Simulation summary

crystal  space group  system  method  Nv*K* (n-type, n = 10²¹ cm⁻³, T = 600 K)  n-type PF_best/PF_worst at 600 K and the optimal doping for the best axis  Fermi surface complexity factor at a hole concentration of 10²¹ cm⁻³ and 600 K  ratio of the maximum p-type power factor along the best axis to the worst-axis power factor at the same carrier concentration and 600 K
Fe2TiSi  Fm-3m  temperature: 600, doping: 21  r2SCAN  5.3  1.0  2.8  1.0
zirconium iron nickel antimonide (Zr2FeNiSb2)  I-42d, no. 122  temperature: 600, doping: 21  r2SCAN  1.5  2.5  4.1  19.7
marcasite iron disulfide  -  temperature: 600, doping: 21  r2SCAN  10.4  1.4  4.6  1.7